{"formula": "α-gallia", "measured": "Ga2O3 (C2/m): formation enthalpy -1080 kJ/mol (298 K)", "xc": "LDA", "remark": "doubtful: it includes the strain energy of another functional's geometry", "formation energy [eV per atom]": -2.20}
{"formula": "MnCoNi2", "sg": "Pmm2", "xc": "AM05", "remark": "doubtful: it includes the strain energy of another functional's geometry", "formation energy [eV per atom]": 0.00}
{"formula": "NbCu", "sg": "R-3m", "xc": "rSCAN", "remark": "doubtful: it includes the strain energy of another functional's geometry", "formation energy [eV per atom]": 0.27}
{"formula": "In2AlGaN3As", "sg": "Cm", "xc": "r2SCAN", "formation energy [eV per atom]": -0.32}
{"formula": "anatase hafnium dioxide", "measured": "HfO2 (phase not stated): formation enthalpy -1113 kJ/mol (298 K)", "xc": "LDA", "remark": "doubtful: it includes the strain energy of another functional's geometry", "formation energy [eV per atom]": -3.83}
{"formula": "Ga4PAs2Sb", "sg": "Pm", "xc": "PBE+D3(BJ)", "remark": "doubtful: it includes the strain energy of another functional's geometry", "formation energy [eV per atom]": -0.23}
{"formula": "CdHgZnTe3", "sg": "Cm", "xc": "PET-OMAD-S (machine-learned potential)", "formation energy [eV per atom]": -0.30}
{"formula": "ScCa2TaO6", "sg": "Pmm2", "xc": "PBE", "formation energy [eV per atom]": -3.09}
{"formula": "PdNi3Si4", "sg": "R3", "xc": "MACE-MPA-0 (machine-learned potential)", "formation energy [eV per atom]": -0.41}
{"formula": "CsLaSn2O6", "sg": "I-42m", "xc": "SevenNet-l3i5 (machine-learned potential)", "formation energy [eV per atom]": -1.94}
{"formula": "Ti3SnS8", "case": "sheet", "xc": "PBEsol", "formation energy [eV per atom]": -1.06}
{"formula": "Ta3Co3Ge2Si", "sg": "P-6", "xc": "PBEsol", "formation energy [eV per atom]": -0.50}